With r²SCAN-D4//ωB97X-D3(BJ), we obtain for the gas-phase ion-pair formation e⁻ + InMe3(CO) → InMe2(CO)⁺ + CH3⁻ + e⁻ (remark: not checked against measurements) a thermochemical threshold Eth(0 K) of 8.24 eV.
Calculations on initially bare Pd(110), after adsorbing 7.0 Cl per nm² (0.86 nm² cell) with rev-vdW-DF2//r²SCAN+rVV10 (remark: its electronic state is in doubt; r2SCAN+rVV10 missed its lab check on level shifts; r2SCAN+rVV10's magnetism here may be an artefact) yield an electron work function of 5.99 eV and a work function change relative to the unmodified surface of 0.95 eV.
Calculations on an O atom (bonded to 1 In and 2 Ga; 3.82 Å from the defect) at an O vacancy (charge +2; the missing O was bonded to 2 Ga and 1 Zn; nearest metals Zn at 1.7 Å, Ga at 2.6 Å, Ga at 2.8 Å, Ga at 3.6 Å and Ga at 3.7 Å) in InGaZnO4 in a low-density amorphous state at 5.24 g/cm³ with r2SCAN (remark: such values missed their lab check; a learned potential made the glass; includes a lasting rearrangement of the glass) yield a ¹⁷O quadrupole coupling constant (C_Q) of 4.43 MHz and an EFG asymmetry parameter η of 0.18.
With BEEF-vdW on rev-vdW-DF2 geometries, we obtain for an ordered monolayer of the amine C12H27N (R-NH2 → RNH2*, R = dodecyl) on bare Mo(110) (4.77 molecules per nm², 1 per cell) (remark: not checked against measurements) a ΔE_rxn per molecule (vs uncoated surface + gas, negative if favourable) of -1.49 eV and a WF of the uncoated surface of 4.79 eV.
Calculations on Lu2Pd2In [P4/mbm] (r2SCAN structure) with HSE06 yield a specific Sharvin conductance, (001) plane of 0.374 ×10¹⁵ S/m², a specific Sharvin conductance, (100) plane of 0.256 ×10¹⁵ S/m², a specific Sharvin conductance, (110) plane of 0.235 ×10¹⁵ S/m², a specific Sharvin conductance, (101) plane of 0.385 ×10¹⁵ S/m² and a specific Sharvin conductance, (111) plane of 0.373 ×10¹⁵ S/m².
Calculations on an O atom (bonded to 3 Ga; 3.70 Å from the defect) at an O vacancy (charge +2; the missing O was bonded to 3 Ga; nearest metals Ga at 2.0 Å, Ga at 2.1 Å, Ga at 2.2 Å, Ga at 2.9 Å and Ga at 3.5 Å) in amorphous In-Ga-Zn oxide (In:Ga:Zn = 1:4:1) with r2SCAN (remark: such values missed their lab check; a learned potential made the glass; includes a lasting rearrangement of the glass) yield a ¹⁷O quadrupole coupling constant (C_Q) of 3.41 MHz and an EFG asymmetry parameter η of 0.25.
Calculations on C on S's site in free-standing monolayer GaS with HSE06 (remark: the defect holds the carrier little better than the perfect sheet does; such values missed their lab check) yield an E(+2/+1) - E_VBM of -0.15 eV, an E_CBM - E(+2/+1) of 3.39 eV, an ε(+2/+1) − E_vac of -6.93 eV, an E(-1/-2) - E_VBM of 3.75 eV, an E_CBM - E(-1/-2) of -0.51 eV and an ε(-1/-2) − E_vac of -3.03 eV.
With r²SCAN+rVV10, we obtain for the polar Pca2₁ phase of ZrO2 with 6.25 cat.% Ce ((001) film, in-plane biaxial strain 0%, a single quasi-random Zr30Ce2O64 configuration, best (lowest) unconstrained path found for reversing P in 32 f.u.) a cell volume per cation at the saddle point of 34.45 Å³ and a theoretical bandgap energy (at the transition state) of 2.6 eV.
With r²SCAN+rVV10, we obtain for wurtzite-type GaN (stress-free, uniform polarization reversal through the layered hexagonal structure) (remark: not checked against measurements) a polarisation switching barrier of 490.2 meV per formula unit.
Calculations on a C atom (bonded to H, N and C; one of 2 alike) of gaseous pyridine (free molecule) with PBEsol ΔSCF on r²SCAN+rVV10 geometries yield a C 1s binding energy (referenced to the vacuum level, calibrated to one measured line) of 291.39 eV and a C 1s XPS peak shift in binding energy, referenced to C with 4 bonded H neighbours in CH4 vapour of 0.55 eV.
Calculations on the ligand transfer F* + Hacac → acac* + HF, which hands acac to a top Al atom (originally bonded to 2 O and 2 F) on a-Al2O3 surface, F surface density 7.2 nm⁻² (1.11 nm² slab cell) with r²SCAN+rVV10 (remark: one patch of a glass that a learned potential made; the surface is metastable, as it has a lower form) yield a length of the newly formed O-Al bond in the product of 1.83 Å.
With r²SCAN ΔSCF on r²SCAN+rVV10 geometries, we obtain for a Cl atom (bonded to Mo) of intact adsorbed MoCl5 on pristine tungsten (110) substrate (adsorbed at a surface density of 0.88 × 10¹⁴ per cm²) (remark: not checked against measurements; may be in another magnetic state; at best metastable, as a reacted form is lower; a charge-transfer final state, so the main line may lie higher) a Cl 2p3/2 BE shift (after adding the work function of the surface without adsorbates, reference: Cl attached to H in HCl vapor) of -5.58 eV and a final-state contribution to the Cl 2p3/2 core-level shift relative to Cl bonded to H in gas-phase HCl, with the work function of the adsorbate-free surface added of -3.83 eV.